Simulation summary

Formula  Case  Theory  Remark  Adsorption energy before reaction (negative if bound) [eV]  Reaction energy (from the separated reactants to the product, at the best site found) [eV]
a-SiO2 with a free-OH surface coverage of 1.4 groups/nm²  etch step (*O)3Si(OH) + HF(g) → (*O)2SiF(OH) + *OH (HF breaking the Si-O back bond, with a neighbouring group of the surface as the proton's relay), at the Si that starts bonded to O at 1.62, O at 1.64, O at 1.64 and O at 1.66 Å, whose 1.64 Å bond breaks, 1.45 nm² cell  rev-vdW-DF2//r2SCAN+rVV10  not checked against measurements; one patch of a glass that a learned potential made; one site of one small amorphous model; the surface is metastable, as it has a lower form  -0.59  -1.98